DFT results

tetragonal lead titanium oxide, F substituting for O, Wyckoff site 1b, coordination number 1 with Ti ligands, mean distance 1.76 Å, optimal growth conditions for this dopant, elemental-referenced chemical potentials -3.84 eV (F) and -2.69 eV (O) / r²SCAN with HSE06 band edges + a polaron self-interaction correction (remark: not checked against measurements) / defect formation energy ΔHD,q (q = 0, EF = EV) 1.08 eV
rhombohedral LN (space group No. 161), Na substituting for Li, under the most favourable growth conditions for the dopant, Δμ_Na = -2.69 eV and Δμ_Li = -2.97 eV relative to the elemental phases / r²SCAN with HSE06 band edges (remark: not checked against measurements) / defect formation energy ΔHD,q (q = +4, EF = EV) -3.23 eV / defect formation energy ΔHD,q (q = +3, EF = EV) -2.37 eV / defect formation energy ΔHD,q (q = 0, EF = EV) 0.43 eV / formation energy with the Fermi level at midgap 0.43 eV
YAG (yttrium aluminum garnet) (space group No. 230), In substituting for Y, under the most favourable growth conditions for the dopant, Δμ_In = -2.98 eV and Δμ_Y = -8.43 eV relative to the elemental phases / r²SCAN with HSE06 band edges + a polaron self-interaction correction (remark: not checked against measurements) / defect formation energy ΔHD,q (q = +1, EF = EV) -0.60 eV
tungstic oxide (WO3) (space group No. 14), Ta substituting for W, under the most favourable growth conditions for the dopant, Δμ_Ta = -8.1 eV and Δμ_W = -5.96 eV relative to the elemental phases / r²SCAN with HSE06 band edges (remark: not checked against measurements) / defect formation energy ΔHD,q (q = +2, EF = EV) -0.15 eV / defect formation energy ΔHD,q (q = -1, EF = EV) 2.65 eV / formation energy with the Fermi level at midgap 1.10 eV
α-aluminium oxide (space group No. 167), B substituting for O, chemical potentials referenced to the elemental phases / hybrid DFT (HSE06) (remark: an unsure finite-size correction; not checked against measurements) / defect formation energy ΔHD,q (q = +5, EF = EV) -5.84 eV
tetragonal barium titanium oxide (space group No. 99), Cl in an interstitial position, under the most favourable growth conditions for the dopant, Δμ_Cl = -1.52 eV relative to the elemental phase / r²SCAN with HSE06 band edges (remark: the perfect host is probably unstable at 0 K; a lower state may be missing; the guest may have taken a host atom's site; not checked against measurements) / defect formation energy ΔHD,q (q = +1, EF = EV) 3.48 eV / defect formation energy ΔHD,q (q = -1, EF = EV) 8.15 eV / formation energy with the Fermi level at midgap 5.13 eV
zinc blende boron phosphide, W in an interstitial position, under the most favourable growth conditions for the dopant, Δμ_W = -0.32 eV relative to the elemental phase / r²SCAN with HSE06 band edges (remark: a lower state may be missing; the defect may not keep this charge in a larger cell; an unsure finite-size correction; not checked against measurements) / defect formation energy ΔHD,q (q = +3, EF = EV) 6.93 eV
β-Si3N4 (space group P63/m), interstitial Pt, in the growth that favours it most, with chemical potentials relative to the elements of -0.35 eV for Pt / r²SCAN with HSE06 band edges (remark: a lower state may be missing; not checked against measurements) / defect formation energy ΔHD,q (q = +2, EF = EV) 1.87 eV / defect formation energy ΔHD,q (q = +1, EF = EV) 2.97 eV / defect formation energy ΔHD,q (q = 0, EF = EV) 4.86 eV / defect formation energy ΔHD,q (q = -1, EF = EV) 8.91 eV / defect formation energy ΔHD,q (q = -2, EF = EV) 12.88 eV / formation energy with the Fermi level at midgap 4.86 eV
zincite (zinc(II) oxide), K in an interstitial position, under the most favourable growth conditions for the dopant, Δμ_K = -0.62 eV relative to the elemental phase / r²SCAN with HSE06 band edges + a hydrogenic model with r²SCAN's band mass (remark: a lower state may be missing; not checked against measurements) / defect formation energy ΔHD,q (q = 0, EF = EV) 3.69 eV
ordered Hf0.5Zr0.5O2 (space group No. 4), C substituting for Hf, chemically ordered alloy, growth conditions giving the lowest formation energy, Δμ(C) = -1.89 eV, Δμ(Hf) = -9.21 eV with respect to elemental C and Hf / r²SCAN with HSE06 band edges (remark: not checked against measurements) / defect formation energy ΔHD,q (q = -3, EF = EV) 14.89 eV / formation energy with the Fermi level at midgap 2.03 eV
ferroelectric lithium tantalate, Na substituting for Li, under the most favourable growth conditions for the dopant, Δμ_Na = -2.99 eV and Δμ_Li = -3.23 eV relative to the elemental phases / r²SCAN with HSE06 band edges (remark: not checked against measurements) / defect formation energy ΔHD,q (q = +4, EF = EV) -2.31 eV / defect formation energy ΔHD,q (q = +3, EF = EV) -1.86 eV / defect formation energy ΔHD,q (q = 0, EF = EV) 0.48 eV / formation energy with the Fermi level at midgap 0.48 eV
cassiterite (stannic oxide), Pt in an interstitial position, under the most favourable growth conditions for the dopant, Δμ_Pt = 0 eV relative to the elemental phase / r²SCAN with HSE06 band edges (remark: a lower state may be missing; an unsure finite-size correction; not checked against measurements) / defect formation energy ΔHD,q (q = +4, EF = EV) -2.73 eV / defect formation energy ΔHD,q (q = +3, EF = EV) -1.22 eV
wurtzite cadmium selenide, Sb substituting for Se, under the most favourable growth conditions for the dopant, Δμ_Sb = 0 eV and Δμ_Se = -1.29 eV relative to the elemental phases / r²SCAN+rVV10 with HSE06 band edges (remark: not checked against measurements) / defect formation energy ΔHD,q (q = +3, EF = EV) 0.71 eV / defect formation energy ΔHD,q (q = +2, EF = EV) 0.93 eV / defect formation energy ΔHD,q (q = +1, EF = EV) 0.93 eV / defect formation energy ΔHD,q (q = -1, EF = EV) 2.17 eV
m-hafnium dioxide, Ce substituting for Hf, under the most favourable growth conditions for the dopant, Δμ_Ce = -5 eV and Δμ_Hf = -5.23 eV relative to the elemental phases / r²SCAN with HSE06 band edges (remark: not checked against measurements) / defect formation energy ΔHD,q (q = 0, EF = EV) 0.95 eV / defect formation energy ΔHD,q (q = -1, EF = EV) 4.69 eV / formation energy with the Fermi level at midgap 0.95 eV
beta-silicon carbide, Mg in an interstitial position, under the most favourable growth conditions for the dopant, Δμ_Mg = -0.01 eV relative to the elemental phase / r²SCAN with HSE06 band edges (remark: a lower state may be missing; not checked against measurements) / defect formation energy ΔHD,q (q = +2, EF = EV) 2.33 eV / formation energy with the Fermi level at midgap 4.56 eV
zinc blende aluminium phosphide (space group No. 216), C substituting for P, under the most favourable growth conditions for the dopant, Δμ_C = 0 eV and Δμ_P = -1.11 eV relative to the elemental phases / r²SCAN with HSE06 band edges + a hydrogenic model with r²SCAN's band mass (remark: not checked against measurements) / defect formation energy ΔHD,q (q = 0, EF = EV) 2.18 eV
hafnon (hafnium orthosilicate), Ru substituting for Hf, chemical potentials referenced to the elemental phases / hybrid DFT (HSE06) (remark: a hybrid suits this metal reservoir poorly; not checked against measurements) / defect formation energy ΔHD,q (q = -2, EF = EV) 18.22 eV / defect formation energy ΔHD,q (q = -4, EF = EV) 30.79 eV
ordered PbZr0.5Ti0.5O3 (space group No. 160), Mo substituting for Zr, chemical potentials referenced to the elemental phases / hybrid DFT (HSE06) (remark: a hybrid suits this metal reservoir poorly; not checked against measurements) / defect formation energy ΔHD,q (q = -3, EF = EV) 14.23 eV
monoclinic As2Se3 (space group P21/c), interstitial H, in the growth that favours it most, with chemical potentials relative to the elements of -0.71 eV for H / r²SCAN+rVV10 with HSE06 band edges (remark: a lower state may be missing; not checked against measurements) / defect formation energy ΔHD,q (q = +1, EF = EV) 0.48 eV / defect formation energy ΔHD,q (q = 0, EF = EV) 1.82 eV / defect formation energy ΔHD,q (q = -1, EF = EV) 2.63 eV / formation energy with the Fermi level at midgap 1.48 eV
GaAl7N8 (space group Cm), As on Al's site, an ordered alloy, on the 2a site with 4 N neighbours at a mean 1.90 Å, in the growth that favours it most, with chemical potentials relative to the elements of -0.64 eV for As and -2.23 eV for Al / r²SCAN with HSE06 band edges (remark: an unsure finite-size correction; not checked against measurements) / defect formation energy ΔHD,q (q = -3, EF = EV) 19.73 eV / defect formation energy ΔHD,q (q = -4, EF = EV) 25.32 eV
zinc-blende InP (space group F-43m), Ni on In's site, in the growth that favours it most, with chemical potentials relative to the elements of -0.65 eV for Ni and -0.37 eV for In / r²SCAN+rVV10 with HSE06 band edges (remark: not checked against measurements) / defect formation energy ΔHD,q (q = 0, EF = EV) 2.05 eV / defect formation energy ΔHD,q (q = -1, EF = EV) 2.66 eV / defect formation energy ΔHD,q (q = -2, EF = EV) 4.07 eV / defect formation energy ΔHD,q (q = -3, EF = EV) 6.09 eV / formation energy with the Fermi level at midgap 1.95 eV
β-gallia (space group No. 12), Au substituting for Ga, at the 4i position with 6 O nearest neighbours, average bond length 2.00 Å, under the growth conditions giving the lowest formation energy, Δμ(Au) = 0 eV, Δμ(Ga) = -3.57 eV vs. the elemental references / r²SCAN with HSE06 band edges (remark: not checked against measurements) / defect formation energy ΔHD,q (q = +2, EF = EV) -0.58 eV / defect formation energy ΔHD,q (q = +1, EF = EV) 0.88 eV / defect formation energy ΔHD,q (q = 0, EF = EV) 3.14 eV / defect formation energy ΔHD,q (q = -1, EF = EV) 6.42 eV / defect formation energy ΔHD,q (q = -2, EF = EV) 9.98 eV / formation energy with the Fermi level at midgap 2.98 eV
zinc-blende AlAs (space group F-43m), interstitial Mo, in the growth that favours it most, with chemical potentials relative to the elements of -0.12 eV for Mo / r²SCAN with HSE06 band edges (remark: a lower state may be missing; the defect may not keep this charge in a larger cell; not checked against measurements) / defect formation energy ΔHD,q (q = -1, EF = EV) 5.82 eV
wurtzite InN (space group P63mc), interstitial C, in the growth that favours it most, with chemical potentials relative to the elements of 0 eV for C / r²SCAN with HSE06 band edges (remark: an unsure finite-size correction; a lower state may be missing; not checked against measurements) / defect formation energy ΔHD,q (q = +4, EF = EV) -0.64 eV / formation energy with the Fermi level at midgap 0.72 eV
molybdenite (molybdenum(IV) sulfide) (space group No. 194), I substituting for S, under the most favourable growth conditions for the dopant, Δμ_I = -1.06 eV and Δμ_S = -1.49 eV relative to the elemental phases / r²SCAN+rVV10 with HSE06 band edges (remark: not converged with the cell's size; the defect may not keep this charge in a larger cell; not checked against measurements) / defect formation energy ΔHD,q (q = -3, EF = EV) 7.42 eV
diamond cubic Si (space group Fd-3m), I on Si's site, in the growth that favours it most, with chemical potentials relative to the elements of -1.06 eV for I and 0 eV for Si / r²SCAN with HSE06 band edges (remark: not converged with the cell's size; an unsure finite-size correction; not checked against measurements) / defect formation energy ΔHD,q (q = +3, EF = EV) 3.85 eV
monoclinic zirconium oxide, P in an interstitial position, under the most favourable growth conditions for the dopant, Δμ_P = 0 eV relative to the elemental phase / r²SCAN with HSE06 band edges (remark: a lower state may be missing; an unsure finite-size correction; not checked against measurements) / defect formation energy ΔHD,q (q = +5, EF = EV) -10.24 eV / defect formation energy ΔHD,q (q = +4, EF = EV) -7.03 eV
rhombohedral bismuth(III) telluride (space group No. 166), Ga substituting for Bi, under the most favourable growth conditions for the dopant, Δμ_Ga = -0.58 eV and Δμ_Bi = -0.3 eV relative to the elemental phases / r²SCAN+rVV10 with HSE06 band edges (remark: not checked against measurements) / defect formation energy ΔHD,q (q = 0, EF = EV) 0.63 eV / defect formation energy ΔHD,q (q = -1, EF = EV) 1.32 eV / defect formation energy ΔHD,q (q = -2, EF = EV) 2.00 eV / formation energy with the Fermi level at midgap 0.63 eV
YAl3N4 (space group Cm), interstitial B, an ordered alloy, with the pure elements as reservoirs / hybrid DFT (HSE06) (remark: a lower state may be missing; not checked against measurements) / defect formation energy ΔHD,q (q = +1, EF = EV) -0.73 eV / defect formation energy ΔHD,q (q = 0, EF = EV) 2.40 eV / defect formation energy ΔHD,q (q = -1, EF = EV) 5.58 eV / defect formation energy ΔHD,q (q = -2, EF = EV) 9.26 eV
2H-molybdenum diselenide (space group No. 194), Zn in an interstitial position, under the most favourable growth conditions for the dopant, Δμ_Zn = -0.52 eV relative to the elemental phase / r²SCAN+rVV10 with HSE06 band edges (remark: a lower state may be missing; not checked against measurements) / defect formation energy ΔHD,q (q = +2, EF = EV) 0.91 eV / defect formation energy ΔHD,q (q = +1, EF = EV) 1.38 eV / defect formation energy ΔHD,q (q = 0, EF = EV) 2.15 eV / formation energy with the Fermi level at midgap 2.08 eV
ScAl7N8 (space group Cm), Cr on Sc's site, an ordered alloy, in the growth that favours it most, with chemical potentials relative to the elements of 0 eV for Cr and -2.56 eV for Sc / r²SCAN with HSE06 band edges (remark: the host itself is unstable; the chemical potentials are unsure; not checked against measurements) / defect formation energy ΔHD,q (q = +2, EF = EV) -3.59 eV / defect formation energy ΔHD,q (q = +1, EF = EV) -2.69 eV / defect formation energy ΔHD,q (q = 0, EF = EV) 0.48 eV / defect formation energy ΔHD,q (q = -1, EF = EV) 4.61 eV / defect formation energy ΔHD,q (q = -2, EF = EV) 9.77 eV / formation energy with the Fermi level at midgap -0.02 eV
gamma-indium monoselenide, Mo in an interstitial position, under the most favourable growth conditions for the dopant, Δμ_Mo = 0 eV relative to the elemental phase / r²SCAN+rVV10 with HSE06 band edges (remark: a lower state may be missing; an unsure finite-size correction; not checked against measurements) / defect formation energy ΔHD,q (q = +3, EF = EV) 1.64 eV